Q: What does r2SCAN give for Mg2SnO4 (space group Pbam) (remark: doubtful: it includes the strain energy of another functional's geometry)?
A: The formation energy is -2.53 eV per atom.

Q: What does SevenNet-0 (machine-learned potential) give for CdPbSi2O7 (space group C2)?
A: The formation energy is -1.97 eV per atom.

Task: estimate the PBEsol result for orthorhombic BaSrTi2O6 (BST 50/50) (space group Pmm2) (remark: doubtful: it includes the strain energy of another functional's geometry).
Answer: formation energy -3.20 eV per atom

Q: What does PBEsol give for Zr3Ti3C4 (space group P3m1)?
A: The formation energy is -0.72 eV per atom.